Calculated properties

cubic CMg₂Rh₆ (Fm-3m) was studied in GGA-PBEsol, where its Poisson's ratio from the Hill-averaged bulk and shear moduli equals 0.301, its longitudinal wave velocity of the polycrystalline aggregate equals 6.088 km s⁻¹, its vt (polycrystal) equals 3.248 km s⁻¹ and its Debye characteristic temperature from elastic data equals 455.9 K.
Within HSE, tetragonal AgPt₂Ta (I4/mmm) is found to have a lowest zone-centre optic mode frequency (negative when imaginary) of 114.5 cm⁻¹.
Within GGA-PBEsol, τ-MnAl (P4/mmm) (-1% uniaxial strain along [100]) (remark: without LO-TO splitting) is found to have a highest-frequency Γ mode without LO–TO splitting of 344 cm⁻¹.
Within MVS, orthorhombic BrCl₅Fr₂Mn₂ (Amm2) (+0.8% uniaxial strain along [100]) (remark: not the ground state) is found to have a maximum site-projected spin moment of 4.546 μB.